DFT results

crystal  space group  case  experiment  method  remark  result
B2 TiZn  Pm3̄m  -  -  PET-MAD-S 1.6 (machine-learned potential)  -  volume 15.3 Å³/atom
CdV2As2O10  Fdd2  -  -  r2SCAN  -  net moment 0.13 μB/atom
arsenopyrite-type RuSSb  -  [010] axis strained uniaxially by +0.75%  unstrained RuSSb (arsenopyrite type, P21/c): density = 7.76 g/cm³ (298 K, X-ray density)  PBEsol  -  lattice constant a 6.164 Å; lattice constant b 6.154 Å; lattice constant c 6.172 Å; density 7.782 g/cm³; mean distance to the nearest neighbour 2.405 Å; shortest distance from Ru to its first shell of neighbours 2.311 Å
ordered Hf₀.₇₅Zr₀.₂₅O₂  P4̄m2  -  -  PBEsol  -  lowest optical phonon at the zone centre (negative if imaginary) 38.80 cm⁻¹; mean electronic relative permittivity 5.249
HfPtSe₆V  P3m1  biaxial ε∥ = +2%, (112̄0) plane  -  PBE+D3(BJ)  -  strain normal to the (11-20) plane -0.950 %
Sb2S3  P-3m1  -  Sb2S3 (orthorhombic): band gap = 1.7 eV (0 K, approximate)  LDA  -  computed band gap 0.27 eV
ordered ZnS₀.₇₅Te₀.₂₅  Cm  biaxial ε∥ = -3%, (001) plane  -  SevenNet-0 (machine-learned potential)  -  energy relative to the unstrained cell 10.88 meV/atom; mean in-plane stress, positive in tension -2.629 GPa
orthorhombic N₂SiZn  Pna2₁  +1% (001) biaxial strain, out-of-plane dimension fixed  -  PBE+D3(BJ)+U  -  hole mass (harmonic mean over directions) 1.192 m_e; energy relative to the unstrained cell 2.944 meV/atom; mean in-plane stress, positive in tension 4.896 GPa
BrI₇Pb₂Sn₂  -  freestanding sheet  -  HSE06  -  computed smallest direct gap 3.258 eV
ordered Ge₁.₅Si₁.₅N₄  Imm2  -  -  PBE  -  mean electron mass 0.38 m_e
LiBiTi2O6  Pmm2  -  -  rSCAN  -  computed smallest direct gap 3.497 eV
Co₅Ru₃  Pmm2  biaxial ε∥ = +3%, (010) plane  -  PBE  -  density of states within about 0.2 eV of the Fermi level 1.594 states/eV per atom
B₂CaFe₂O₆  I4/mcm  -  -  PBE+U  -  net moment 0.00 μB/atom
Mg7PbSe6Te2  Amm2  -2.4% uniaxial strain along [001]  -  PBEsol  doubtful  mean electron mass 0.52 m_e
As₂Mo  C2/m  input structure in space group C2/m  -  PBEsol  -  shortest distance from Mo to another atom 2.561 Å
OSn  -  freestanding sheet  -  PBEsol  doubtful: it relaxed to a cell whose proportions differ from the given one's by over 8%; without LO-TO splitting  top optical phonon 593 cm-1
Cl₆CsRbS  P4/nmm  -  -  LDA  doubtful: it includes the strain energy of another functional's geometry  energy of formation -1.30 eV/atom
AsB₃NP  Cm  P = 5 GPa  -  PBEsol  -  volume 10.0 Å³/atom
InGaPAs  P-4m2  -  -  GFN1-xTB (tight binding)  -  lowest optical phonon at the zone centre (negative if imaginary) 39.56 cm⁻¹
MnPtTe₂  Pmma  [100] axis strained by +2%, remaining dimensions unchanged  -  PBE  -  density of states within about 0.2 eV of the Fermi level 0.670 states/eV per atom; spin polarisation near the Fermi level -18.19 %; largest spin moment on one atom 3.157 μB
Al4P3As  Cm  -3.6% uniaxial strain along [010]  -  GLLB-SC  -  hole mass (harmonic mean over directions) 0.362 m_e
BaSrHfTiO6  F-43m  -2.25% biaxial strain in the (001) plane, other dimensions held  -  PBE  -  computed band gap 2.53 eV
AuIn  P4/mmm  -  AuIn (phase not stated): formation enthalpy = -10.8 kcal/mol (298.15 K)  rSCAN  doubtful: it includes the strain energy of another functional's geometry  energy of formation -0.13 eV/atom
Cu2InScO4  P-3m1  -  -  PBEsol  without LO-TO splitting  top optical phonon 731 cm-1
ordered ZnSe₀.₈₇₅Te₀.₁₂₅  R3m  [0001] axis strained uniaxially by +0.75%  -  PET-OMat-S (machine-learned potential)  -  volume 24.5 Å³/atom
zinc-blende GaAs  F-43m  -  band gap = 1.4 eV (zincblende)  GW (G₀W₀@PBE)  -  computed band gap 0.96 eV
As₃GaIn₂  Imm2  -  -  LDA  -  bulk modulus 64 GPa
MgP2TiS6  -  sheet  -  HSEsol  not the ground state  largest spin moment on one atom 1.510 μB
CdMgS₄Zn₂  P3m1  -  -  PBEsol  -  energy of formation -0.90 eV/atom
As₂GaIn₃N₂  P4̄m2  biaxial ε∥ = +2%, (100) plane  -  MACE-MPA-0 (machine-learned potential)  -  energy relative to the unstrained cell 4.565 meV/atom; mean in-plane stress, positive in tension 1.746 GPa
SnGe3O8  P2  -2% uniaxial strain along [001]  -  optB88-vdW  doubtful  hole mass (harmonic mean over directions) 0.825 m_e
MgCuSSe  P3m1  -  -  MACE-MPA-0 (machine-learned potential)  without LO-TO splitting  top optical phonon 344 cm-1